According to HSE06, neutral V_Ga in GaRaAs (P3m1) (27-atom cell) has a calculated largest energy gap near the Fermi level of 0.448 eV and a calculated E_gap (HOMO-LUMO) of 0.000 eV.